Calculated properties

compound, symmetry, system, functional, remark, specific surface energy [J/m^2]
hexagonal GdZnAl, P63/mmc, (10-12) surface, DFT-r2SCAN, -, 1.16
monoclinic Cu2CdGeTeS3, Cm, (010) surface, DFT-r2SCAN, -, 0.47
tetragonal Sr2MnSbO6, I4/m, (110) surface, DFT-r2SCAN, -, 1.32
orthorhombic Cu2MgIn2S5, C2221, (111) surface, r2SCAN+rVV10, may be polar, 0.75
tetragonal V5Ru2Os, I4/mmm, (213) surface, r2SCAN+rVV10, -, 3.66
Ta3Zn2N, P4132, (210) surface, DFT-r2SCAN, -, 2.73
orthorhombic EuGd2Te4, Pnma, (100) surface, DFT-r2SCAN, -, 0.36
Ba3CaO4, R-3c, (11-23) surface, DFT-r2SCAN, perhaps lowered by a distortion, 0.25
SrRhBi, Pnma, (010) surface, DFT-r2SCAN, -, 0.69
chalcopyrite ZnGeAs2, -, (101) surface, DFT-r2SCAN, -, 0.75
hexagonal Y2NiP2, P63/mmc, "(10-12) surface, no spin", DFT-r2SCAN, -, 1.43
Hf2Zr3N4, P-3m1, (10-12) surface, DFT-r2SCAN, -, 1.92
λ-PrBO3, -, (101) surface, DFT-r2SCAN, -, 0.91
tetragonal YPt7Al2, I4/mmm, (001) surface, r2SCAN+rVV10, -, 2.19
MnPd12Bi3, Im-3m, (110) surface, DFT-r2SCAN, -, 1.20
K2Ga3, I4/mmm, (101) surface, DFT-r2SCAN, -, 0.32
orthorhombic SrMg5Sn2, Immm, (103) surface, DFT-r2SCAN, -, 0.61
Ti10Si3As3, P-62m, (10-10) surface, DFT-r2SCAN, -, 1.90
orthorhombic ZrSi2, Cmcm, (061) surface, DFT-r2SCAN, -, 1.51
orthorhombic FeCoP, Pnma, (210) surface, DFT-r2SCAN, -, 1.65
orthorhombic MgIrIn2, Cmcm, (010) surface, DFT-r2SCAN, -, 0.78
monoclinic Sc5Co2, C2/c, "(311) surface, no spin", DFT-r2SCAN, -, 1.37
triclinic AgZn3GaS5, P1, (012) surface, DFT-r2SCAN, -, 0.46
MnFe5Al6, Cmmm, (001) surface, DFT-r2SCAN, -, 2.40